DFT results

Calculations on AgLuCs₂I₆ (Fm3̄m) ([110]–[001] shear strain: +1.5%) with DFT-PBEsol yield a ⟨dNN⟩ of 3.184 Å, a minimum first-shell coordination distance d_min of Lu of 2.940 Å and a longest Lu bond length in the first coordination shell of 2.940 Å.
With DFT-r2SCAN, we obtain for CsCl-type ZnAu a near-Fermi-level density of states (DOS, window half-width ≈ 0.2 eV) of 0.225 states/eV per atom and a ⟨vF⟩ of 15.88 10⁵ m/s.